Calculated properties

At the r2SCAN+rVV10 level, the tetragonal WB (001)/tetragonal Mo2N (001) interface shows an ideal work of separation of 4.66 J/m2, a shortest interfacial contact distance of 2.31 Å and a contact potential difference Φ(WB) − Φ(Mo2N) of 0.927 eV.